DFT results

compound	symmetry	case	functional	remark	calculated direct gap E_g,dir [eV]	observed
calcium lead bromide (Ca₂PbBr₆)	No. 162	-	GW (G0W0@r2SCAN)	-	5.426	-
ZrTi₂GeO₈	No. 35	(100)-oriented surface, 9.7 Å film	HSE06	-	2.953	-
LaTlSSe	No. 160	-	LDA	-	2.219	-
CaBiO₂Cl	No. 11	(010)-oriented surface, 6.1 Å film	PBEsol	-	3.202	-
WSTe	No. 44	atomically thin sheet, 2 layers	r2SCAN	-	1.329	-
Rb₂GeClBr₃	No. 71	(100)-oriented surface, 7.8 Å film	HSE06	-	2.312	-
Pb2SnS2Te	P-3m1	(10-10) surface, 11.1 Å film	HSE06	doubtful: the cell's symmetry or starting geometry may have kept it from a lower structure	1.265	-
intermetallic TaCoCuAl	No. 216	-	WC	doubtful: the gap is so narrow that the bands may be crossed or inverted	0.702	-
hexagonal YH₃O₃	-	(0001)-oriented surface, 7.0 Å film	r2SCAN	-	4.739	-
cadmium mercury telluride (Cd₂HgTe₃)	-	(100) surface slab, about 14 Å thick ({11-20} on the underlying hexagonal axes), with Se for the outermost Te	PBEsol	-	0.847	-
rhodium tin telluride (RhSnTe)	No. 14	(100)-oriented surface, 11.8 Å film	HSE06	-	0.564	-
Te	No. 19	(010)-oriented surface, 12.7 Å film	HISS+SOC	-	1.009	bulk Te (P3121): band gap = 0.33 eV (0 K)